* Li2AgIn intermetallic (F-43m, #216), neutral Ag-on-Li antisite defect (next to 4 Ag and 4 Li), 32-atom cell, from the pure elements: revTPSS (remark: doubtful: it includes the strain energy of another functional's geometry) defect formation energy 0.32 eV
* 2H-tin(IV) sulfide, freestanding sheet, 4 layers: HSE06@PBE calculated smallest direct gap 2.493 eV; vs experimental value: bulk SnS2 (CdI2 type, P-3m1): smallest direct gap = 2.88 eV (single crystal, forbidden direct transitions, optical absorption)
* Ga2PSb (P3m1), (11-20) surface, 8.1 Å film: PBEsol mean distance to the nearest neighbour 2.404 Å, distance between the film's outermost nuclei 7.180 Å, shortest distance between two atoms 2.306 Å
* RhCuAl4 (I422): PBE density of states within about 0.4 eV of the Fermi level 0.419 states/eV per atom
* MgPb2S2Se (C2/m, #12), neutral Pb vacancy, 30-atom cell, from the pure elements: LDA (remark: doubtful: the cell isn't fully relaxed) defect formation energy 1.90 eV
* MgSiSb2 (010) (Pna21, #33), 13.5 Å film: HSE06@PBE calculated band gap 1.27 eV
* ordered SnS0.5Se0.5 (P21/m, #11), freestanding sheet, 2 layers: r2SCAN+rVV10 electron affinity 3.58 eV
* MoCoSi (F-43m): SevenNet-0 (machine-learned potential) energy of formation -0.19 eV/atom